- platinum arsenide (PtAs) (space group P-3m1, no. 164), neutral V_Pt defect, 36-atom cell, As-rich: DFT-r2SCAN E_form 1.77 eV